Calculated properties

2H-AlN, H–Ti complex (H_i–Ti_Al), charge -2, spin 1, about Cs symmetry, nucleus: Al with 4 N at 1.85 to 1.90 Å, 3.13 Å from the atom with the most spin by DFT-HSE06 → quadrupole coupling constant CQ(²⁷Al) -3.46 MHz, EFG asymmetry parameter η 0.04, N↑ − N↓ in the atom's Voronoi cell 0.007 electrons, integrated s spin density inside the atomic PAW sphere 0.002 electrons, p-orbital spin population in the atom's PAW sphere 0.001 electrons, d-orbital spin population in the atom's PAW sphere 0.002 electrons
θ-Al2O3, Mg–Hf complex (Mg_Al–Hf_Al), charge -1, spin 1/2, on the Al site with 6 O at a mean 1.93 Å and the Al site with 6 O at a mean 1.93 Å, about C1 symmetry, nucleus: Al with 6 O at 1.82 to 1.94 Å, 3.04 Å from the atom with the most spin by DD-PBE0 on HSE06 geometries (remark: the sign means little, as η is near 1) → quadrupole coupling constant CQ(²⁷Al) -3.14 MHz